Compound	Symmetry	System	Functional	DOS near E_F (about ±0.4 eV) [states/eV per atom]
hexagonal Pt₆Pd₂Cu	No. 187	Ir-for-Pt substitution (next to 3 Pd and 9 Pt), x_Ir = 16.7%	rVV10	1.424